Computed values

According to HSE06, Cu in an interstitial position neighboring N on the O site in alpha-quartz SiO2 (P3221) (charge +1, spin 1/2, about C1 symmetry, nucleus: N with 2 Si at 1.68 Å and 1 Cu at 1.82 Å, part of the defect, 1.82 Å from the atom with the most spin) has a net p spin on the atom (in its PAW sphere) of 0.138 electrons.